Simulation summary

With HSE06 hybrid DFT, we obtain for the W interstitial (W$_\text{i}$) in m-hafnium oxide (charge +1, spin 1/2, about C1 symmetry, nucleus: O with 1 W at 2.10 Å and 3 Hf at 2.10 to 2.19 Å, 2.1 Å from the atom with the most spin, mean of 2 alike) an isotropic hyperfine parameter a for ¹⁷O of -0.48 MHz, an anisotropic part b of the ¹⁷O hyperfine interaction (A∥ = a$_{iso}$ + 2b) of -3.36 MHz, a quadrupolar coupling constant χ of oxygen-17 of -2.60 MHz, an asymmetry of the EFG tensor of 0.58, a spin density integrated over the atom's Voronoi cell of 0.028 electrons and a net p-electron spin within the atom's projector augmented-wave sphere of 0.006 electrons.